{"compound": "AlMn3H", "space_group": "P4mm", "system": "element: H", "method": "r²SCAN", "computed band gap with all the H removed [eV]": 0.00}